Calculated properties

DFT (PBEsol) run on tetragonal TiSnO3 (remark: doubtful: two programs disagree under PBEsol) finished: ε(0) = 63
SevenNet-0+D3(BJ) (machine-learned potential) run on monoclinic ScSb2Se2S2Br (C2/m), uniaxially strained by +2% along [010] (remark: without LO-TO splitting) finished: top zone-centre optical mode = 276 cm⁻¹
r²SCAN+D4 run on BaSrO4 (Cmmm), -1% biaxial strain in the (100) plane finished: atomic volume = 15 Å³/atom
r²SCAN+D3(BJ) run on 1T-SnSe2 (P-3m1), -1.5% biaxial strain in the (0001) plane finished: E_strained − E_unstrained = 5.070 meV atom⁻¹, mean in-plane stress σ_∥ (positive = tensile) = -2.099 GPa
optB88-vdW run on tetragonal MnCs2Cl5Br (I4mm) (remark: doubtful: it includes the strain energy of another functional's geometry) finished: E_f = -1.7 eV per atom
HSE06+BSE run on cubic magnesium difluoride (Pa-3), at 4 GPa finished: E_B of the lowest-lying direct exciton = 1.478 eV, optical gap (lowest bright exciton) = 8.220 eV, BSE refractive index at 589 nm = 1.455; vs experiment: MgF2 (P42/mnm) at ambient pressure: refractive index 1.385 (at 546 nm)
vdW-DF3-opt1 run on cubic GaCu7 (Fm-3m) finished: atomic volume = 12 Å³/atom
PBEsol+SOC run on tetragonal PdRh3 (I4/mmm) finished: density of states N(E) averaged over approximately E_F ± 0.2 eV = 1.530 states/eV per atom, average band velocity magnitude at E_F = 3.295 10⁵ m/s
DFT (PBEsol) run on HfNi2Si2 (I4/mmm), at 10 GPa finished: density of states N(E) averaged over approximately E_F ± 0.2 eV = 0.527 states/eV per atom
DFT (PBEsol) run on rhombohedral Y3LaCa3O9 (R3) finished: elastic modulus C33 = 205.1 GPa, elastic modulus C44 = 19.00 GPa, ν (Hill average) = 0.348, longitudinal wave velocity of the polycrystalline aggregate = 5.976 km s⁻¹, transverse acoustic velocity v_T in polycrystalline form = 2.882 km s⁻¹, Debye temperature from elastic constants = 388.4 K
OFR2 run on orthorhombic ordered YHf0.5Ti1.5Ir2 (C222), uniaxially strained by +1.6% along [100] finished: atomic volume = 20 Å³/atom
DFT (PBEsol) run on rhombohedral SnPb3STe3 (R3m), uniaxially strained by -2% along [0001] finished: softest optical mode frequency at q = 0 (negative if unstable) = 34.51 cm⁻¹